DFT results

BEEF-vdW run on Sn2In2RuMn (P4212) finished: net spin moment = 0.5 Bohr magnetons per atom
DFT-r2SCAN run on NbRhO4(100) (I41md), slab thickness = 10.1 Å finished: nearest-neighbor distance averaged over all atoms = 1.925 Å, film thickness (nucleus to nucleus) = 9.473 Å, minimum distance between any two atoms = 1.818 Å
rVV10 run on Mo3Se4Te2 (Cm) finished: ΔHf = -0.4 eV/atom
DFT-r2SCAN run on InAsS3, neutral S vacancy (VS) (next to 1 As and 2 In) in a sheet, 20 atoms per supercell (remark: doubtful) finished: ionization potential (IP) = 5.7 eV